First-principles data

crystal, symmetry, functional, result
Fe₂VY, P4/mmm, r2SCAN, interband ε2 (3 eV) 13; interband ε2 (5 eV) 7.7
Ga₄Y₃Ge₂, P6̄2m, r2SCAN, interband ε2 (0.5 eV) 44; interband ε2 (0.75 eV) 45; interband ε2 (1 eV) 64; interband ε2 (1.25 eV) 48; interband ε2 (1.5 eV) 42; interband ε2 (2 eV) 24
Ni₄Ca₂Ge₃P, P4̄m2, r2SCAN, interband ε2 (3 eV) 7.2; interband ε2 (5 eV) 8.6
Y4CuTe3, Cmmm, r2SCAN+rVV10, interband ε2 (0.5 eV) 35; interband ε2 (0.75 eV) 29; interband ε2 (1 eV) 20; interband ε2 (1.25 eV) 12; interband ε2 (1.5 eV) 8.3; interband ε2 (2 eV) 5.6
Pt2FeGa, P4/mmm, r2SCAN, interband ε2 (3 eV) 16; interband ε2 (5 eV) 7.5
PtRh₂Hf, P4/mmm, r2SCAN, interband ε2 (3 eV) 26; interband ε2 (5 eV) 11
Ti₂ScP, Cmcm, r2SCAN, interband ε2 (3 eV) 14; interband ε2 (5 eV) 8.1
Zr3Ni20B6, Fm-3m, r2SCAN, interband ε2 (3 eV) 15; interband ε2 (5 eV) 7.5
Ag₃La₂Sr, P4/mmm, r2SCAN, interband ε2 (0.5 eV) 45; interband ε2 (0.75 eV) 39; interband ε2 (1 eV) 26; interband ε2 (1.25 eV) 15; interband ε2 (1.5 eV) 11; interband ε2 (2 eV) 10
hexagonal CoS, -, r2SCAN, interband ε2 (3 eV) 7.9; interband ε2 (5 eV) 4.1
Sn₂GaNb₅, I4/mcm, r2SCAN, interband ε2 (0.5 eV) 67; interband ε2 (0.75 eV) 48; interband ε2 (1 eV) 36; interband ε2 (1.25 eV) 30; interband ε2 (1.5 eV) 28; interband ε2 (2 eV) 22
Be₂Lu₃Si₄, C2/m, r2SCAN, interband ε2 (3 eV) 13; interband ε2 (5 eV) 12
AgPt₅Y₆, Immm, r2SCAN, interband ε2 (0.5 eV) 55; interband ε2 (0.75 eV) 18; interband ε2 (1 eV) 9.6; interband ε2 (1.25 eV) 7.5; interband ε2 (1.5 eV) 7.8; interband ε2 (2 eV) 7.8
Al₄Au₂Ba₃, C2/m, r2SCAN, interband ε2 (0.5 eV) 62; interband ε2 (0.75 eV) 41; interband ε2 (1 eV) 30; interband ε2 (1.25 eV) 21; interband ε2 (1.5 eV) 18; interband ε2 (2 eV) 12
Rh₄Fe₃Mg, Pmmm, r2SCAN, interband ε2 (3 eV) 20; interband ε2 (5 eV) 5.7
Zn₃Ba₃Si₂, Cmcm, r2SCAN, interband ε2 (3 eV) 10; interband ε2 (5 eV) 6.3
Zn₂Rh₄HfGe, P4/mmm, r2SCAN, interband ε2 (0.5 eV) 18; interband ε2 (0.75 eV) 45; interband ε2 (1 eV) 24; interband ε2 (1.25 eV) 24; interband ε2 (1.5 eV) 24; interband ε2 (2 eV) 19
Pd7SnAs2Te2, I4/mmm, r2SCAN, interband ε2 (3 eV) 8.4; interband ε2 (5 eV) 5.2
CuAu5Ga4, C2/m, r2SCAN, interband ε2 (3 eV) 9.1; interband ε2 (5 eV) 4.8
Ni₃GeAs, Pmmn, r2SCAN, interband ε2 (0.5 eV) 72; interband ε2 (0.75 eV) 45; interband ε2 (1 eV) 34; interband ε2 (1.25 eV) 26; interband ε2 (1.5 eV) 17; interband ε2 (2 eV) 13
Ta8W2Mo, C2/m, r2SCAN, interband ε2 (0.5 eV) 97; interband ε2 (0.75 eV) 59; interband ε2 (1 eV) 36; interband ε2 (1.25 eV) 20; interband ε2 (1.5 eV) 15; interband ε2 (2 eV) 18
MnYbO₄, I4₁/amd, r2SCAN+U, interband ε2 (0.5 eV) 6.9; interband ε2 (0.75 eV) 2.1; interband ε2 (1 eV) 1.3; interband ε2 (1.25 eV) 1.2; interband ε2 (1.5 eV) 0.22; interband ε2 (2 eV) 0.64
Pt₄RuSc₅, P4/mmm, r2SCAN, interband ε2 (3 eV) 6.5; interband ε2 (5 eV) 18
In₃AgSr, Cmcm, r2SCAN, interband ε2 (3 eV) 13; interband ε2 (5 eV) 3.3